At the r2SCAN level, Ba4Bi5Te3 (P4/mmm) shows a volumetric mass density of 7.17 g/cc, a signed distance to the hull of all other phases (positive above) of 171 meV/atom, a cohesive energy Ec of 3.29 eV/atom and an electronic DOS g(EF) of 0.36 per eV per atom.
At the LDA level, LuHf2Nb3In2 (P4/mmm, no. 123) shows a volumetric mass density of 10.90 g/cc and an electronic DOS g(EF) of 0.97 per eV per atom.
At the r2SCAN level, Pr2MgAu5Hg2 (R-3m, no. 166) shows a volumetric mass density of 12.59 g/cc, a signed distance to the hull of all other phases (positive above) of 55 meV/atom and an electronic DOS g(EF) of 0.46 per eV per atom.
At the r2SCAN level, YB2C2 (Pbam, no. 55) shows a volumetric mass density of 4.25 g/cc, a signed distance to the hull of all other phases (positive above) of 33 meV/atom, a cohesive energy Ec of 6.85 eV/atom and an electronic DOS g(EF) of 0.19 per eV per atom.
Experiment gives Na2Te (Fm-3m) a density of 2.9 g/cm³ and a cohesive energy of 2.52 eV per atom (heats of formation). According to r2SCAN, antifluorite Na2Te has a volumetric mass density of 2.99 g/cc, a signed distance to the hull of all other phases (positive above) of -217 meV/atom and a cohesive energy Ec of 2.60 eV/atom.
At the r2SCAN+rVV10 level, NaAuTe (Pnma, no. 62) shows a volumetric mass density of 6.95 g/cc, a signed distance to the hull of all other phases (positive above) of 28 meV/atom and a cohesive energy Ec of 3.04 eV/atom.
According to r2SCAN, TaW2Tc (F-43m, no. 216) has a volumetric mass density of 16.86 g/cc, a signed distance to the hull of all other phases (positive above) of 115 meV/atom, a cohesive energy Ec of 7.71 eV/atom and an electronic DOS g(EF) of 0.37 per eV per atom.
According to r2SCAN+rVV10, Cs3AuTe2 (R-3c, no. 167) has a volumetric mass density of 4.65 g/cc and a cohesive energy Ec of 2.88 eV/atom.
At the r2SCAN+rVV10 level, SrHg2P2 (P-3m1, no. 164) shows a volumetric mass density of 7.68 g/cc, a signed distance to the hull of all other phases (positive above) of 102 meV/atom, a cohesive energy Ec of 2.58 eV/atom and an electronic DOS g(EF) of 0.02 per eV per atom.
According to PBEsol, Ti2Ag2Al (I4/mmm, no. 139) has a volumetric mass density of 6.88 g/cc and an electronic DOS g(EF) of 0.23 per eV per atom.
At the r2SCAN+rVV10 level, NaSbP2S6 (P21, no. 4) shows a volumetric mass density of 2.93 g/cc, a signed distance to the hull of all other phases (positive above) of 8 meV/atom and a cohesive energy Ec of 3.48 eV/atom.
According to r2SCAN, Th2Ag (I4/mcm, no. 140) has a volumetric mass density of 11.30 g/cc, a signed distance to the hull of all other phases (positive above) of 16 meV/atom, a cohesive energy Ec of 4.98 eV/atom and an electronic DOS g(EF) of 1.24 per eV per atom.
According to r2SCAN, AuCrSeS (R3m, no. 160) has a volumetric mass density of 7.18 g/cc and a cohesive energy Ec of 3.75 eV/atom.
At the r2SCAN level, LaBiO3 (P3m1, no. 156) shows a volumetric mass density of 8.13 g/cc and a cohesive energy Ec of 5.42 eV/atom.
According to r2SCAN, LuInGa2O6 (P-1, no. 2) has a volumetric mass density of 6.90 g/cc.
According to r2SCAN, CoCuBe2 (P4/mmm, no. 123) has a volumetric mass density of 6.49 g/cc, a signed distance to the hull of all other phases (positive above) of -15 meV/atom, a cohesive energy Ec of 4.26 eV/atom and an electronic DOS g(EF) of 0.19 per eV per atom.
At the PBEsol level, CuAu2 (I4/mmm, no. 139) shows a volumetric mass density of 16.70 g/cc and an electronic DOS g(EF) of 0.29 per eV per atom.
At the vdW-DF-cx level, CuBO2 (R-3m) shows a volumetric mass density of 5.83 g/cc.
At the r2SCAN level, NiSi2P3 (Cmc21) shows a volumetric mass density of 3.35 g/cc, a signed distance to the hull of all other phases (positive above) of 52 meV/atom, a cohesive energy Ec of 4.29 eV/atom and an electronic DOS g(EF) of 0.40 per eV per atom.
At the PBEsol level, LaIn2 (Imma, no. 74) shows a volumetric mass density of 7.48 g/cc and an electronic DOS g(EF) of 0.86 per eV per atom.
At the r2SCAN+rVV10 level, Na2AlBS4 (C2/c, no. 15) shows a volumetric mass density of 2.33 g/cc, a signed distance to the hull of all other phases (positive above) of 28 meV/atom and a cohesive energy Ec of 4.21 eV/atom.
According to r2SCAN, I-Cu2WS4 (I-42m) has a volumetric mass density of 4.68 g/cc, a signed distance to the hull of all other phases (positive above) of 7 meV/atom and a cohesive energy Ec of 4.49 eV/atom.
According to r2SCAN, CsSc(CO3)2 (R-3m, no. 166) has a volumetric mass density of 3.40 g/cc and a cohesive energy Ec of 5.96 eV/atom.
At the r2SCAN level, AuBO3 (C2/m, no. 12) shows a volumetric mass density of 6.69 g/cc, a signed distance to the hull of all other phases (positive above) of 183 meV/atom and a cohesive energy Ec of 4.79 eV/atom.
According to PBEsol, NbNi3 (P63/mmc, no. 194) has a volumetric mass density of 9.39 g/cc and an electronic DOS g(EF) of 0.56 per eV per atom.
According to PBEsol, Ca4Al4Si4H3 (P3m1, no. 156) has a volumetric mass density of 2.42 g/cc and an electronic DOS g(EF) of 0.28 per eV per atom.
According to r2SCAN+rVV10, CdAlSbSe (Pmn21) has a volumetric mass density of 4.95 g/cc, a signed distance to the hull of all other phases (positive above) of -12 meV/atom and a cohesive energy Ec of 3.15 eV/atom.
At the r2SCAN level, Sc3B2 (P-6m2) shows a volumetric mass density of 3.28 g/cc, a signed distance to the hull of all other phases (positive above) of 20 meV/atom, a cohesive energy Ec of 5.41 eV/atom and an electronic DOS g(EF) of 0.53 per eV per atom.
According to r2SCAN, NbP5O15 (C2) has a volumetric mass density of 2.78 g/cc, a signed distance to the hull of all other phases (positive above) of 48 meV/atom and a cohesive energy Ec of 5.41 eV/atom.
According to r2SCAN, Na2AgSn (R3m) has a volumetric mass density of 4.53 g/cc, a cohesive energy Ec of 2.23 eV/atom and an electronic DOS g(EF) of 0.463 per eV per atom.
According to r2SCAN, Zn2Si2O3(PO4)2 (C2, no. 5) has a volumetric mass density of 2.91 g/cc, a signed distance to the hull of all other phases (positive above) of 17 meV/atom and a cohesive energy Ec of 5.42 eV/atom.
According to r2SCAN, RbKPb2O3 (R32) has a volumetric mass density of 5.90 g/cc, a signed distance to the hull of all other phases (positive above) of 27 meV/atom and a cohesive energy Ec of 3.63 eV/atom.